Computed values

WF6 adsorbed on fluorinated wurtzite ZnO(0001), with 5.6 bridging F per nm², coverage 0.92 per nm², intact by r2SCAN+rVV10 (remark: the slab has an unscreened polarization field; at best metastable, as a reacted form is lower in r2SCAN+rVV10; a bond of the surface opens) => net atoms-in-molecules (Bader) charge on the adsorbate -0.18 e, vacuum-level change caused by the adsorbate 0.39 eV
HfC (space group Fm-3m), in shear on (111) along [11-2], other stresses relaxed by DFT (r2SCAN) => relative volume change at 1.4% shear strain 0.0 %, relative volume change at 3.5% shear strain 0.1 %, relative volume change at 7% shear strain 0.4 %, relative volume change at 10.5% shear strain 1.0 %, relative volume change at 14% shear strain 1.8 %, relative volume change at 17.5% shear strain 2.7 %
monoclinic zirconia (space group P21/c), F incorporated on the O sublattice paired with F incorporated on the O sublattice (F_{O}–F_{O}), charge +1, spin 1/2, on the O site with 3 Zr at a mean 2.09 Å and the O site with 3 Zr at a mean 2.09 Å, about C1 symmetry, nucleus: O with 4 Zr at 2.16 to 2.26 Å, 3.91 Å from the atom with the most spin by hybrid DFT (HSE06) => ¹⁷O principal hyperfine coupling constant (smallest in magnitude) 1.54 MHz, oxygen-17 hyperfine interaction tensor eigenvalue with the middle absolute value 1.74 MHz, ¹⁷O HFC principal value Aii (greatest in magnitude) -6.07 MHz, core correction A1c to the ¹⁷O Fermi-contact hyperfine coupling 1.66 MHz
amorphous SiO2 with 4.1 OH per nm², reaction O-H* + O-GeBr3* → (O)2GeBr2* + HBr (later ligand exchange; following O-H* + GeBr4 → O-GeBr3* + HBr; the grafted Ge is bonded to one O of the surface), 1.45 nm² cell by r2SCAN+rVV10 (remark: one patch of a glass that a learned potential made) => slab HOMO energy vs. vacuum after reaction (any gas-phase product removed) -8.10 eV, energy of the slab's lowest unoccupied state relative to the vacuum level after reaction and removal of any gas-phase product -3.34 eV, Δμ⊥ per cell after the step vs. the surface before it (positive outward, any gas product removed) -0.07 e Å
entrance-channel complex of the gas-phase MoO2Br2 + Ga(CH3)3 → MoO2(CH3)Br + Ga(CH3)2Br exchange reaction, singlet by r2SCAN-D4//ωB97X-D3(BJ) (remark: not checked against measurements) => enthalpy relative to the separated reactants at 298 K -29.3 kJ mol⁻¹
zirconium (space group P63/mmc), in shear on (10-10) along [-12-10], other stresses relaxed by DFT (r2SCAN) => strain normal to the shear plane at 1.4% shear strain 0.0 %, strain normal to the shear plane at 3.5% shear strain 0.1 %, strain normal to the shear plane at 5.2% shear strain 0.3 %, strain normal to the shear plane at 6.1% shear strain 0.5 %, strain normal to the shear plane at 7% shear strain 0.7 %, strain normal to the shear plane at 7.9% shear strain 0.9 %
beta-Si3N4 (space group P63/m), C on Si's site next to a vacancy of N, on the N site with 3 Si neighbours at a mean 1.74 Å, net spin 0 μB at charge -1 and 1 μB at charge -2, in a metastable form at charge -1 by DD-r2SCAN + one-dimensional multiphonon theory with HSE06 coupling (remark: depends on where the coupling is taken; such values missed their lab check badly, and real capture can be far faster) => direct NMP electron capture cross section, 300 K, charge state -1 4.2e-23 cm²
solid Fe(C11H16O2)(CO)3 (C11H16O2 has SMILES CC(C)(C)C(=O)OC1=CC=CCC1), molecular crystal, space group P21/c, 4 formula units per primitive cell by PBE0-D4//rev-vdW-DF2 (remark: the same calculation in rev-vdW-DF2 missed its lab check on differences between like compounds) => static energy of sublimation ΔE_sub, phonons and molecular vibrations excluded 93.8 kJ mol⁻¹, sublimation enthalpy at 298 K from the static energy with a −2RT correction 88.9 kJ mol⁻¹, D4 dispersion correction to the static sublimation energy 102.4 kJ mol⁻¹
vanadium nitride (space group P-6m2), Zn incorporated on the N sublattice (Zn_{N}), rich limits set by the pure elements or spontaneous vacancies, ignoring other compounds by PBEsol on r2SCAN geometries (remark: not checked against measurements; a structure wasn't relaxed in its final electronic state) => defect formation energy of dissolved Zn, V-rich chemical potentials, bulk Zn reference 6.68 eV, defect formation energy of dissolved Zn, N-rich chemical potentials, bulk Zn reference 9.44 eV
hexagonal boron nitride, O incorporated on the N sublattice paired with O incorporated on the N sublattice (O_{N}–O_{N}), at the measured lattice, charge +1, spin 1/2, about Cs symmetry, nucleus: N with 3 B at 1.44 to 1.46 Å, 1.46 Å from the atom with the most spin by r2SCAN on HSE06 geometries => e²Qq/h (¹⁴N) -0.75 MHz, atomic spin population (Voronoi partitioning) 0.031 electrons
atomic I adsorbed on Rh(111) precovered with 1.9 (EtCp) per nm², 1.57 nm² cell by r2SCAN+rVV10//rev-vdW-DF2 (remark: the same calculation in rev-vdW-DF2 missed its lab check on clean surfaces; the slab's lower magnetic state isn't used) => energy of adsorption (negative = exothermic) -3.49 eV
AlTi2C (space group P63/mmc), K incorporated on the Al sublattice (K_{Al}) by DFT (r2SCAN) (remark: not checked against measurements) => solution energy of K relative to bulk K and bulk Al 4.39 eV
an O vacancy near the interface of SiO2 on relaxed Si0.5Ge0.5(001), 3.1 Å into the amorphous SiO2 from interface 1, at a site bonded to 2 Si by hybrid DFT (HSE06) (remark: one site in one model) => net magnetic moment (spin only) in charge state +1 1 μB, minimum Si–Si distance across the vacancy (q = +1) 4.23 Å, Hirshfeld spin moment of the Si atom carrying the most spin, charge state +1 0.67 μB
Langmuir–Hinshelwood step IrF6* + H* → IrF5* + HF* on the (211) surface of Ir precovered with 5.5 H per nm², 1.09 nm² cell by optB88-vdW//rev-vdW-DF2 (remark: the same calculation in rev-vdW-DF2 missed its lab check on clean surfaces' barriers; only an estimate, as no saddle converged) => ETS − EIS, with the reactants adsorbed separately as the initial state 0.86 eV
amorphous HfO2 and amorphous SiO2 between TiN(001) electrodes with 1.7 more O per nm², O atom (bonded to 2 Si at 1.61 to 1.65 Å with an angle of 144°; 2.7 Å from the defect's centre; 4.7 Å into the amorphous SiO2 from the electrode's outer plane) at N on O's site (2.1 Å into the amorphous SiO2 from the electrode's outer plane) in a stack by PBEsol ΔSCF on r2SCAN geometries (remark: atoms' shifts narrowly missed their lab check; one small model of the interface; the stack has a lower, rebuilt form; the oxide's binding energies are probably too high) => Fermi-level-referenced O 1s binding energy (calibrated with one measured line) 532.09 eV
SiH2CH3/Si-terminated Mo3Si(110) with an Br precoverage of 7.4 nm⁻², 1.35 nm² cell by rev-vdW-DF2 => net QTAIM charge on the adsorbate -0.06 e, ΔΦ_ads -0.26 eV, harmonic ν_max of the adsorbate 3053 cm^-1
bare ZrN(100), ordered monolayer of the thiol C18H38S (R-SH → RS* + ½ H2, R = octadecyl), 4.77 molecules per nm², 1 per cell by rev-vdW-DF2 (remark: this kind of calculation missed its lab check; such changes were mostly too negative) => work function shift ΔΦ on coating 0.87 eV
In-Ga-Zn oxide (amorphous, 3:2:1 metal atomic ratio), O atom (neighbours Ga at 1.86 Å (which has 4 O), Zn at 1.92 Å (4 O), In at 2.15 Å (5 O); 2.91 Å from the defect) at an O vacancy (charge 0; the missing O was bonded to 3 In; nearest metals In at 1.7 Å, In at 2.0 Å, In at 2.3 Å, Ga at 3.0 Å and Ga at 3.5 Å), 1 eV broadening, energy scale calibrated to ZnO's measured peak by r2SCAN with a full core hole (remark: such values missed their lab check; a learned potential made the glass) => rising-edge energy at 0.25 Mb in the O K-edge absorption spectrum 531.56 eV, O K-edge absorption centroid position in the 528–548 eV window 538.66 eV, 1st peak energy in O K-XANES (of 2 peaks) 535.7 eV, O K-edge absorption peak energy (2nd of 2 peaks) 544.5 eV
aqueous-phase [MoO(C6H4O2)(OH)(H2O)], distorted trigonal bipyramidal, doublet, ligand bound by 2 phenolic O; ligand, in any protonation state: catecholate by ωB97M-V/SMD//B3LYP-D4 with no outer waters => lowest Wiberg bond order from Mo to the ligand's phenolic O 0.64, highest Wiberg bond order from Mo to the ligand's phenolic O 0.68, Wiberg bond index between molybdenum and the oxo oxygen 1.83, molybdenum–hydroxo Wiberg bond order (WBO) 0.75, Wiberg bond index (WBI) of the Mo–water bond 0.34
amorphous In-Ga-Zn oxide (In:Ga:Zn = 1:1:2), Zn atom (bonded to 4 O at 1.94 to 2.14 Å) (the lower in coupling of 2 such), defect-free, quenched sample 7 by LAK on r2SCAN geometries (remark: such values missed their lab check; a learned potential made the glass) => C_Q(⁶⁷Zn) -22.6 MHz
hexagonal La2O3 (space group P-3m1), Y on La's site next to interstitial H, charge 0, spin 1/2, about Cs symmetry, nucleus: La with 7 O at 2.35 to 2.74 Å, 4.81 Å from the atom with the most spin, mean of 2 alike by r2SCAN on HSE06 geometries (remark: this charge is never the stable one) => atomic spin population (Voronoi partitioning) 0.004 electrons
a-Ga-Zn-O (cation ratio Ga:Zn = 1:2), O atom (of a hydroxyl; neighbours Ga at 1.92 Å (which has 4 O), Zn at 2.12 Å (4 O), Zn at 2.34 Å (5 O); H at 0.974 Å; 0.97 Å from the defect) at interstitial H (charge -1; as a hydroxyl; nearest metals Zn at 2.5 Å, Ga at 2.5 Å, Zn at 2.6 Å, Zn at 2.7 Å and Zn at 3.0 Å) by HSE06 on r2SCAN geometries (remark: such values missed their lab check; a learned potential made the glass; metals trap two of the electrons, and in HSE06 such forms are almost never as stable as charge +1; includes a lasting rearrangement of the glass) => NQCC C_Q for ¹⁷O -6.36 MHz, EFG asymmetry parameter η 0.53
a-In-Ga-O (cation ratio In:Ga = 2:1), 11 O atoms (those within 4 Å of the defect) at interstitial H (charge -1; as H on metal; nearest metals In at 1.9 Å, In at 2.3 Å, Ga at 3.0 Å, Ga at 3.1 Å and In at 3.2 Å) by DFT (r2SCAN) (remark: not checked against measurements; a learned potential made the glass; usually not the lowest form at this charge; without the cell's charged background, about 0.2 eV higher per unit of positive charge) => average initial-state O 1s core-level binding energy shift relative to the same atoms in the defect-free structure -0.14 eV
AlSc (space group Pm-3m), freestanding 2.39-nm-thick (110)-oriented thin film, 10 atomic layers, 300 K, current along [1-10] by RPBE on rescaled r2SCAN geometries (remark: not checked against measurements) => ballistic conductance per unit width G/W 11.6 G₀/nm, ballistic Landauer conductance per cross-sectional area G/A 0.371 ×10¹⁵ S/m², ratio of ballistic conductance per cross-sectional area to that of the bulk 0.957, (σ/τ)/(σ/τ)_bulk at equal constant τ 0.761
amorphous phase of ZnSnO3, reaction Zn-O + H2 → Zn-H + H-O of one molecule with one Zn-O bond, at one 2.07 Å bond picked for a low transition state, with the attacked Zn bonded to 4 O, and the leaving O to 3 Zn and 1 Sn at angles of 97°, 111° and 125° to the bond by PBE0-D3(BJ) on r2SCAN+rVV10 geometries (remark: not checked against measurements; a learned potential made the glass; other bonds change too; the search is unsure in glasses with a metal; includes a lasting rearrangement of the glass) => encounter complex energy relative to the infinitely separated molecule and glass 0.37 eV
an O vacancy near the interface of nitrided SiO2 on the polar faces of 4H-SiC, 2.3 Å into the amorphous SiO2 from interface 1, the Si face, (0001), of 4H-SiC against nitrided SiO2, total charge 0, reaction: among the atoms of Si-Si + HF, a step that breaks Si-Si and F-H and forms Si-H, Si-H and Si-F by HISS (remark: one path at one site in one model; a more direct path may be much lower; not checked against measurements) => energy of the transition state with respect to the neutral site plus free HF 1.80 eV
4H-SiC (space group P63mc), Ti on Si's site next to interstitial F, 4H polytype, charge +1, on the Si site with 4 C at 1.88 to 1.89 Å, atom: C with 1 F at 1.45 Å and 3 Si at 1.87 Å, 1.4 Å from the defect by r2SCAN ΔSCF (remark: such values missed their lab check) => ΔEB(C 1s) relative to the same site in the perfect lattice 2.57 eV, C 1s core-level shift with respect to the site-averaged pristine bulk value 2.60 eV, initial-state contribution to the C 1s core-level shift relative to the same site in the perfect crystal 2.17 eV, final-state contribution to the C 1s core-level shift relative to the same site in the perfect crystal 0.40 eV
a single Ir adatom at a close-packed step of Al(100) by r2SCAN+rVV10 (remark: this method missed its lab check on metal adatoms; the adatom is metastable, as it's lower once it enters or rearranges the surface) => adsorption energy of the adatom attached to the step from the lower terrace, free-atom reference (negative = bound) -8.276 eV
perovskite BaTiO3 with 4 Na for Ba and 4 Ta for Ti in 8 formula units, one quasi-random cell, stress-free, space group Cc, pseudocubic axes a ≤ b ≤ c by DFT (PBEsol) (remark: not checked against measurements) => cell length a 3.960 Å, lattice constant b 3.980 Å, c lattice parameter 3.980 Å, V per formula unit 62.71 Å³, average M–X–M angle between connected octahedra 175.0 °, maximum deviation of the cell angles from 90° 0.2 °
In-Ga-Zn oxide (amorphous, 2:3:1 metal atomic ratio), O atom (bonded to 4 In; 3.44 Å from the defect) at an O vacancy (charge +2; the missing O was bonded to 4 In; nearest metals In at 2.0 Å, In at 2.3 Å, In at 2.3 Å, In at 2.4 Å and Ga at 3.8 Å) by HSE06 on r2SCAN geometries (remark: such values missed their lab check; a learned potential made the glass; includes a lasting rearrangement of the glass) => NQCC C_Q for ¹⁷O 3.07 MHz
ZrO2 with the monoclinic P21/c structure and dual cation substitution by La (6.25%) and Nb (6.25%), clamped to the polar phase's (001) plane at 0% biaxial strain, in its own lowest orientation, one quasi-random Zr28La2Nb2O64 cell by DFT (r2SCAN) (remark: not checked against measurements) => energy difference from the polar Pca2_1 film, E − E_film(Pca2_1) -23.7 meV per formula unit
cubic gallium arsenide, N incorporated on the As sublattice paired with Sn incorporated on the Ga sublattice (N_{As}–Sn_{Ga}), in its lowest form at each charge by hybrid DFT (HSE06) (remark: the pair may not be bound) => thermodynamic transition level ε(+1/0) relative to the valence band maximum at a hydrostatic volumetric strain of -1.5% 1.021 eV, thermodynamic transition level ε(+1/0) relative to the valence band maximum at a hydrostatic volumetric strain of +1.5% 0.975 eV, Ev-referenced +1/0 charge-state transition energy at -2% biaxial strain in the (001) plane, most favourable orientation 0.936 eV, Ev-referenced +1/0 charge-state transition energy at +2% biaxial strain in the (001) plane, most favourable orientation 0.815 eV, defect level E(+1/0) − Ev in the most stable orientation, uniaxially stressed along [110] to -1% strain 0.924 eV, defect level E(+1/0) − Ev in the most stable orientation, uniaxially stressed along [110] to +1% strain 0.930 eV